{"compound": "Zr₃Ta₂C₅", "space_group": "C2/m", "system": "Hf-on-Ta substitution, on 1 of 6 sublattice sites", "method": "HSE06", "DOS within ~0.4 eV of EF [states/eV per atom]": 0.191}
{"compound": "V8Ir", "space_group": "I4/mmm", "method": "r²SCAN+SOC", "remark": "doubtful: it includes the strain energy of another functional's geometry", "ΔHf [eV per atom]": -0.3}